Crystal, Case, Method, Remark, Result
reaction SnH3(SiH3)(g) → SnH3(g) + SiH3(g), -, r2SCAN-D4//ωB97X-D3(BJ), not checked against measurements, bond dissociation energy at 0 K 2.64 eV
Si(100) 2×1 with both atoms of every dimer bearing one H, "etch step (*Si)2(*SiH)SiH + H2O(g) + H2O(g) → (*Si)2(*SiH)Si(OH) + H2(g) + H2O(g) (H2O replacing H, with a second H2O as the proton's relay), surface unit cell of 1.18 nm²", transition-state theory on rev-vdW-DF2//r2SCAN+rVV10, r2SCAN+rVV10 missed its lab check on barriers, "log10 of the rate constant of crossing the barrier in s⁻¹ (from the adsorbed state, 25 °C) -6.8; log10 of the rate constant of crossing the barrier in s⁻¹ (from the adsorbed state, 250 °C) 0.4; log10 of the rate constant of crossing the barrier in s⁻¹ (from the adsorbed state, 600 °C) 4.1"
InP, Ge incorporated on the P sublattice (GeP), r2SCAN+rVV10, -, Bader charge of the Ge atom (defect charge 0) -0.53 e; Bader charge of the Ge atom (defect charge -1) -0.60 e
dissociation of adsorbed MoO(OH)Cl2 into adsorbed MoOCl2 and OH on Si-terminated hexagonal MoSi2(10-11), -, r2SCAN+rVV10//rev-vdW-DF2, this method puts whole depositions too far uphill, reaction energy (each species adsorbed separately) -0.89 eV
amorphous SiOₓ with x = 1.5 (modelled as Si44O66), "one H2O molecule, at one cell's bottleneck, in a ring of 7 Si and 5 O atoms, centred 2.29 Å from the nearest atom of the undisturbed glass, closest contact H to O 1.67 Å", transition-state theory on r2SCAN+rVV10, not checked against measurements; the glass is a bond-switching model; uncertain by an order of magnitude or more; a real film may be far more permeable, "log10 of the permeability in mol/(m s Pa) (that cell's, dilute gas, 200 °C) -18.9; log10 of the permeability in mol/(m s Pa) (that cell's, dilute gas, 400 °C) -17.9; log10 of the permeability in mol/(m s Pa) (that cell's, dilute gas, 900 °C) -16.8"
the gas-phase reaction Ta(OEt)5 + H2O → Ta(OH)(OEt)4 + EtOH, -, PBE0-D3(BJ), -, magnitude of the transition state's imaginary frequency 825 cm-1; O-H distance in the transition state (breaking bond) 1.198 Å; Ta-O distance in the transition state (breaking bond) 2.174 Å; O-H distance in the transition state (forming bond) 1.215 Å; Ta-O distance in the transition state (forming bond) 2.213 Å
"Pca2₁ Hf0.75Zr0.25O2 with 12.5% La on cation sites, compensated by vacancies on 3.12% of O sites", "mechanically free, single Hf21Zr7La4O62 SQS, monodomain, long axis as 1, polarization as 3, sign of P taken from the fluorite reference", r2SCAN+rVV10, -, clamped-ion elastic constant C33 418 GPa
OH-terminated amorphous HfO2 (6.7 OH nm⁻²), "HfCl4 adsorbed on a full inhibitor layer of (dimethylamino)trimethylsilane (bound by SiMe3(NMe2) + H* → SiC3H9* + C2H7N; 2.5 per nm²), 1.19 nm² surface unit cell", HSE06-D3(BJ)//r2SCAN+rVV10, not checked against measurements; one patch of a glass that a learned potential made, molecular adsorption energy (negative if bound) -1.51 eV